Simulation summary

Q: What does optB86b-vdW give for HfZrSn2O8 (space group C2, #5)?
A: The harmonic mean of the directional hole effective masses is 2.146 m_e.

Q: What does r2SCAN give for Li4SSe (space group P4/mmm, #123)?
A: The harmonic mean of the directional hole effective masses is 0.716 m_e.

Q: What does r2SCAN give for Cd4ZnTe5 (space group R3m, #160)?
A: The harmonic mean of the directional hole effective masses is 0.222 m_e.

Q: What does r2SCAN+D3(BJ) give for Ge2Sn3S7Se3 (space group P3m1)?
A: The harmonic mean of the directional hole effective masses is 0.520 m_e, the Voigt–Reuss–Hill shear modulus is 22.14 GPa, the Hill Young's modulus EH is 55.19 GPa, the elastic constant C11 is 133.0 GPa and the elastic constant C12 is 39.44 GPa.

Task: estimate the r2SCAN result for Ba4SbI2Cl3 (space group Cm).
Answer: harmonic mean of the directional hole effective masses 0.731 m_e and highest Γ-point phonon frequency of the simulation cell 151.2 cm⁻¹

Q: What does PBEsol give for SrB2Se4 (space group Cccm) (remark: doubtful)?
A: The harmonic mean of the directional hole effective masses is 0.547 m_e.

Task: estimate the LDA+SOC result for Fr2NaInF6 (space group Fm-3m, #225).
Answer: harmonic mean of the directional hole effective masses 1.146 m_e, Voigt–Reuss–Hill shear modulus 22.59 GPa, Hill Young's modulus EH 58.50 GPa, elastic constant C11 73.69 GPa and elastic constant C12 34.49 GPa

Task: estimate the HSE06 result for NiGeF6 (space group R-3, #148).
Answer: harmonic mean of the directional hole effective masses 6.555 m_e and maximum atom-resolved spin moment 1.814 Bohr magnetons